First-principles data

Mo(cyclo[CCHCHCHCH]) adsorbed on Mo/Si-terminated tetragonal MoSi2(110); RPBE//rev-vdW-DF2 (remark: the same calculation in rev-vdW-DF2 missed its lab check); formation energy (against Mo(s), CH4(g) and H2(g)) 6.89 eV
interstitial F in amorphous In-Ga-Zn oxide (In:Ga:Zn = 2:1:1), at a site where it rests at charge -1 as a fluoride ion, with F bonded to In at 2.14 Å, Zn at 2.26 Å, Ga at 2.30 Å, Fermi level at the conduction band minimum, against ½F2; HSE06 (relaxed in HSE06) (remark: a learned potential made the glass; not checked against measurements; one site in one model; includes a lasting rearrangement of the glass); formation energy (charge -1) -3.07 eV
H adatom on Ru(10-15) already carrying 17.7 Si atoms/nm², periodic surface cell of 1.35 square nanometres; optB88-vdW//rev-vdW-DF2 (remark: the same calculation in rev-vdW-DF2 missed its lab check on clean surfaces; the surface itself rearranges; the layer rearranges into a lower form than its reference; the layer is metastable); formation energy (against H2(g)) -0.77 eV; change in adsorption energy from the clean surface (positive if weaker) -0.17 eV
CH on Si-terminated tetragonal WSi2(112) with 4.8 preadsorbed F atoms per nm², periodic surface cell of 1.24 square nanometres; optB88-vdW//rev-vdW-DF2 (remark: the same calculation in rev-vdW-DF2 missed its lab check on clean surfaces); formation energy (against CH4(g) and H2(g)) 0.76 eV
CH3C(CH)C(CH2)CH3 adsorbed on Al/Ru-terminated RuAl(110); optB88-vdW//rev-vdW-DF2 (remark: the same calculation in rev-vdW-DF2 missed its lab check); formation energy (against CH4(g) and H2(g)) 4.26 eV
SiF3 adsorbed on Si-terminated NbSi2(10-12) precovered with 5.2 Cl per nm², periodic surface cell of 1.53 square nanometres; RPBE//rev-vdW-DF2 (remark: the same calculation in rev-vdW-DF2 missed its lab check on clean surfaces); formation energy (against HF(g), SiH4(g) and H2(g)) -3.50 eV; change in adsorption energy from the clean surface (positive if weaker) 0.08 eV
SiH3 on Cl-precovered Rh(211) (5.6 Cl/nm²), periodic surface cell of 1.07 square nanometres; RPBE//rev-vdW-DF2 (remark: the same calculation in rev-vdW-DF2 missed its lab check on clean surfaces; an adsorbed state may be short-lived); formation energy (against SiH4(g) and H2(g)) -1.11 eV
interstitial O in amorphous Ga-Zn-O with an Ga/Zn atomic ratio of 1/1, mean over 3 sites with 1 Ga + 2 Zn around the defect's anion, Fermi level at the conduction band minimum, against ½O2; hybrid DFT (HSE06) (remark: a learned potential made the glass; not checked against measurements, and a related check on crystals missed); formation energy (charge -2) -1.77 eV
cyclo-CH(O)CH2CH2CHCHCH2CH2CH adsorbed on Ir(100); RPBE//rev-vdW-DF2 (remark: the same calculation in rev-vdW-DF2 missed its lab check; some starts fell apart, so it may be short-lived); formation energy (against H2O(g), CH4(g) and H2(g)) 9.87 eV
SiHI2 adsorbed on Si-terminated C54-TiSi2(111) precovered with 3.7 N(CH3)2 per nm², 1.36 nm² cell; RPBE//rev-vdW-DF2 (remark: the same calculation in rev-vdW-DF2 missed its lab check on clean surfaces; the layer rearranges into a higher form than its reference, and a lower one may exist); formation energy (against HI(g), SiH4(g) and H2(g)) 0.01 eV; change in adsorption energy from the clean surface (positive if weaker) 1.48 eV
SiH3 adsorbed on Si-terminated IrSi(011) (axes b < a < c) precovered with 2.5 CH2CHCH2 per nm², 1.57 nm² cell; rev-vdW-DF2 (remark: this method missed its lab check on clean surfaces); formation energy (against SiH4(g) and H2(g)) -1.61 eV
interstitial O near SiO2 on Si-strained Si0.75Ge0.25(001), 2.4 Å into the amorphous SiO2 from interface 1, bonded to 2 Si at charge 0, bonded to 2 Si at charge -2, Fermi level at the VBM of Si0.75Ge0.25, against O2 molecules; DFT (r2SCAN) (remark: one site in one model; the defect moves or rebonds away from this site; its depth differs with its charge; not checked against measurements); formation energy (charge -1) 0.96 eV
indium vacancy near the interface of (110)-oriented In0.5Ga0.5As with Al2O3, 7.0 Å into the In0.5Ga0.5As from interface 2, the lower (110) face of In0.5Ga0.5As against Al2O3, at a site bonded to 4 As, Fermi level at the VBM of In0.5Ga0.5As, against tetragonal In; HISS (remark: one site in one model; the defect moves or rebonds away from this site; a hybrid's energy for a metal is a doubtful reference; not checked against measurements); formation energy (charge +3) 2.87 eV; formation energy (charge +2) 3.35 eV; formation energy (charge +1) 3.36 eV
O vacancy close to the interface between SiO2 and 4H-SiC(1-100), 0.4 Å into the amorphous SiO2 from interface 1, at a site bonded to 2 Si, Fermi level at the VBM of 4H-SiC, against O2 molecules; DFT (r2SCAN) (remark: one site in one model; its rebonding leaves an atom further out short of a bond; involves a charge that breaks a bond of the interface's own; not checked against measurements); formation energy (charge -1) 7.57 eV; formation energy (charge -2) 10.41 eV
interface-adjacent H interstitial in the Si3N4/GaN(1-100) heterostructure, 3.4 Å into the amorphous Si3N4 from interface 2, bonded to 1 N at charge +1, bonded to 1 Si at charge -1, Fermi level at the VBM of GaN, against H2 molecules; hybrid DFT (HSE06) (remark: one site in one model; not converged with the cell's size; not checked against measurements); formation energy (charge +1) -3.30 eV
interstitial F in amorphous Ga-Zn oxide (Ga:Zn = 5:1), at a site where it rests at charge -1 as a fluoride ion, with F bonded to Ga at 1.94 Å, Ga at 1.95 Å, Fermi level at the conduction band minimum, against ½F2; DD-PBE0 (remark: a learned potential made the glass; not checked against measurements; one site in one model); formation energy (charge -1) -4.10 eV
SiH2/PF3-covered δ-Ni2Si(100) (b < a < c, Ni-terminated, 2.9 PF3/nm²), periodic surface cell of 1.05 square nanometres; r2SCAN+rVV10//rev-vdW-DF2 (remark: the same calculation in rev-vdW-DF2 missed its lab check on clean surfaces; the layer rearranges into a higher form than its reference, and a lower one may exist); formation energy (against SiH4(g) and H2(g)) -1.17 eV; change in adsorption energy from the clean surface (positive if weaker) 0.26 eV
Hf(HBr)(NH2)Br3 adsorbed on HfN(100) exposing both Hf and N atoms; r2SCAN+rVV10//rev-vdW-DF2 (remark: the same calculation in rev-vdW-DF2 missed its lab check); formation energy (against Hf(s), HBr(g), NH3(g) and H2(g)) -10.62 eV
interface-adjacent H interstitial in the HfO2/GaAs(110) heterostructure, 5.4 Å into the amorphous HfO2 from interface 1, the upper (110) face of GaAs against HfO2, bonded to 1 O at charge +1, bonded to 2 Hf at charge -1, Fermi level at the VBM of GaAs, against H2 molecules; HISS (remark: one site in one model; the H stays a proton, with its electrons on the stack's own atoms; not checked against measurements); formation energy (charge 0) 2.10 eV
substitutional Zn on an Al site near the amorphous Al2O3/amorphous InGaZn4O7 interface, 5.1 Å into the amorphous Al2O3 from interface 2, at a site bonded to 5 O, Fermi level at the VBM of amorphous InGaZn4O7, against hcp Zn and fcc Al; HISS (remark: one site in one model; includes a wider rearrangement of the stack; not converged with the cell's size; a hybrid's energy for a metal is a doubtful reference; not checked against measurements); formation energy (charge +1) 3.43 eV
Si-terminated HfSi(210) slab (bulk axes b < c < a) with adsorbed cyclic C(CH3)(SiH2)CHCHCHCH; optB88-vdW//rev-vdW-DF2 (remark: the same calculation in rev-vdW-DF2 missed its lab check); formation energy (against CH4(g), SiH4(g) and H2(g)) 5.04 eV
V_Ga near the interface of SiO2 on polar Al0.25Ga0.75N surfaces, 3.2 Å into the Al0.25Ga0.75N from interface 1, the metal face, (0001), of Al0.25Ga0.75N against SiO2, at a site bonded to 4 N, Fermi level at the VBM of Al0.25Ga0.75N, against α-Ga; hybrid DFT (HSE06) (remark: one site in one model; not converged with the cell's size; a hybrid's energy for a metal is a doubtful reference; not checked against measurements); formation energy (charge -3) 14.13 eV
CH3CH2CH2CH2 adsorbed on the Al/Cu-terminated (001) surface of η2-CuAl, indexed with b < c < a; optB88-vdW//rev-vdW-DF2 (remark: the same calculation in rev-vdW-DF2 missed its lab check); formation energy (against CH4(g) and H2(g)) 1.63 eV
interstitial Cl in amorphous Ga-Zn-O with an Ga/Zn atomic ratio of 1/2, relative to ½Cl2 with EF at the conduction band minimum, for a site whose q = -1 configuration is chloride, Cl bridging two Zn atoms at 2.30 and 2.38 Å; DFT (r2SCAN) (remark: a learned potential made the glass; not checked against measurements; one site in one model; may include the glass's own relaxation; includes a lasting rearrangement of the glass); formation energy (charge -1) -1.81 eV